Simulation summary

NaH4AsO5 [P21/m], N substituting for O (next to 1 As and 3 H), 5% N by PBEsol → M<sub>tot</sub> per cell 1 μ_B
Na<sub>3</sub>Sr<sub>3</sub>La<sub>3</sub>O<sub>2</sub>F<sub>16</sub> [P1, #1], far pair by r²SCAN → M<sub>tot</sub> per cell 2 μ_B, maximum site-projected spin moment 0.902 μ_B
CuCNS [P63mc], Rh substituting for Cu, 5.56% Rh by PBEsol (remark: doubtful: the moment doesn't fit the electron count, so bands are partly filled on this k-mesh) → M<sub>tot</sub> per cell 1.25 μ_B, maximum site-projected spin moment 0.524 μ_B
Re2SSe3 [P-1], P substituting for Se (site 2 of 3), 1 in 18 by r2SCAN+D3(BJ) → M<sub>tot</sub> per cell 1 μ_B, maximum site-projected spin moment 0.383 μ_B
high-pressure clinoenstatite (MgSiO<sub>3</sub>), substitutional Sb impurity at the Si site (Sb<sub>Si</sub>), 25% Sb by PBEsol → M<sub>tot</sub> per cell 0.975 μ_B, maximum site-projected spin moment 0.181 μ_B
Mg<sub>2</sub>CdZnS<sub>4</sub> [I-42m, #121], substitutional Cu impurity at the Cd site (Cu<sub>Cd</sub>), 1 in 4 by r2SCAN+D3(BJ)-ATM → M<sub>tot</sub> per cell 1 μ_B, maximum site-projected spin moment 0.454 μ_B
BaNiO3 [P63mc], Co substituting for Ni, 1 in 6 by N12 → M<sub>tot</sub> per cell 1 μ_B, maximum site-projected spin moment 0.562 μ_B
K2NiF4-type Ba<sub>2</sub>ZrO<sub>4</sub>, substitutional Cs impurity at the Ba site (Cs<sub>Ba</sub>), 1 in 10 by HSE06 (remark: doubtful) → M<sub>tot</sub> per cell 1 μ_B
FrNiBr<sub>3</sub> [P6<sub>3</sub>/mmc, #194], neutral Fr self-interstitial (Fr<sub>i</sub>), 30-atom cell by HLE16 → M<sub>tot</sub> per cell 11 μ_B, maximum site-projected spin moment 1.293 μ_B
columbite-type SnO<sub>2</sub>, substitutional Ca impurity at the Sn site (Ca<sub>Sn</sub>), 1 in 8 by r2SCAN+rVV10 → M<sub>tot</sub> per cell 2 μ_B, maximum site-projected spin moment 0.524 μ_B
CdCN<sub>2</sub> [R-3m, #166], substitutional As impurity at the Cd site (As<sub>Cd</sub>), 1 in 8 by vdW-DF-cx (remark: doubtful) → M<sub>tot</sub> per cell 0.000 μ_B, maximum site-projected spin moment 0.000 μ_B
KLaSiSe<sub>4</sub> [P2<sub>1</sub>, #4], substitutional Bi impurity at the Si site (Bi<sub>Si</sub>), 1 in 4 by PBEsol → M<sub>tot</sub> per cell 1 μ_B, maximum site-projected spin moment 0.213 μ_B
wurtzite-kesterite Ag<sub>2</sub>ZnSiS<sub>4</sub>, substitutional Sb impurity at the S site (Sb<sub>S</sub>) (site 2 of 4), 1 in 16 by PBEsol → M<sub>tot</sub> per cell 1 μ_B, maximum site-projected spin moment 0.206 μ_B
α-TcCl<sub>3</sub>, substitutional Ru impurity at the Tc site (Ru<sub>Tc</sub>), 1 in 6 by PBEsol → M<sub>tot</sub> per cell 1 μ_B, maximum site-projected spin moment 0.392 μ_B
NiRe<sub>2</sub>O<sub>8</sub> [P-3m1, #164], substitutional Mo impurity at the Re site (Mo<sub>Re</sub>), 1 in 6 by rVV10 → M<sub>tot</sub> per cell 7 μ_B, maximum site-projected spin moment 1.720 μ_B
cubic Hf3N4 [I-43d], Mn substituting for Hf, 4.17% Mn by r²SCAN (remark: doubtful: the cell isn't fully relaxed) → M<sub>tot</sub> per cell 3.221 μ_B, maximum site-projected spin moment 3.374 μ_B
Fr<sub>2</sub>RbGaF<sub>6</sub> [Fm-3m, #225], neutral F vacancy (V<sub>F</sub>), 30-atom cell by PBEsol → M<sub>tot</sub> per cell 1 μ_B, maximum site-projected spin moment 0.131 μ_B
Sc<sub>2</sub>Se<sub>2</sub>Te [Immm, #71], substitutional Sb impurity at the Te site (Sb<sub>Te</sub>), 1 in 9 by r2SCAN+rVV10 → M<sub>tot</sub> per cell 1 μ_B, maximum site-projected spin moment 0.428 μ_B
ZnIn<sub>2</sub>SiO<sub>6</sub> [R-3, #148], substitutional Fe impurity at the Si site (Fe<sub>Si</sub>), 1 in 4 by r²SCAN → M<sub>tot</sub> per cell 1.999 μ_B, maximum site-projected spin moment 1.824 μ_B
Hg<sub>3</sub>ZrS<sub>2</sub>Cl<sub>6</sub> [P2<sub>1</sub>/c, #14], substitutional Au impurity at the Hg site (Au<sub>Hg</sub>) (site 1 of 2), 1 in 6 by N12 (remark: doubtful) → M<sub>tot</sub> per cell 0.982 μ_B, maximum site-projected spin moment 0.369 μ_B
In<sub>2</sub>GaTeSe<sub>2</sub>, neutral Ga vacancy (V<sub>Ga</sub>) (next to 1 In, 2 Se and 1 Te) in a sheet, 36-atom cell by HSE06 (remark: doubtful) → M<sub>tot</sub> per cell 1 μ_B
Na<sub>3</sub>VO<sub>3</sub>S [R3c, #161], substitutional N impurity at the S site (N<sub>S</sub>), 1 in 4 by PBEsol+SOC → M<sub>tot</sub> per cell 1.002 μ_B, maximum site-projected spin moment 0.491 μ_B, highest atom-resolved orbital moment m<sub>L</sub> in absolute value 0.086 μ_B
Cr3AgO8 [P-1], neutral Cr vacancy (6-fold site), 36-atom cell by r²SCAN → M<sub>tot</sub> per cell 3 μ_B, maximum site-projected spin moment 2.108 μ_B
CrRh<sub>3</sub> [Pm-3m, #221] by r2SCAN-L → M<sub>tot</sub> per cell 6.184 μ_B, maximum site-projected spin moment 2.324 μ_B